First-principles data

| crystal | symmetry | theory | enthalpy of formation [eV/atom] |
|---|---|---|---|
| Li4AgH3 (lithium silver hydride) | R-3m | vdW-DF3-opt2 | -0.39 |
| SrPtH4 | P4/mmm | r²SCAN | -0.47 |
| NaGe2H3O | R-3m | r2SCAN+rVV10 | -0.54 |
| Na5LuW4O16 (sodium lutetium tungsten oxide) | I41/a | r²SCAN | -2.52 |
| WGeSi | I4mm | r2SCAN+rVV10 | -0.10 |
| BiAcO2Se | Cm | r²SCAN | -2.20 |
| HgZn3O4 | C2 | r2SCAN+rVV10 | -1.32 |
| OsCsO3N | C2/m | PBE | -1.01 |